Calculated properties

[HSE06 hybrid DFT] NiAuIn2 [P-3m1]: theoretical VBM–CBM gap = 0.00 eV
[HSE06 hybrid DFT] (010)-oriented La3Rh4Ga2 surface [C2/m], 4.2 Å film: theoretical VBM–CBM gap = 0.00 eV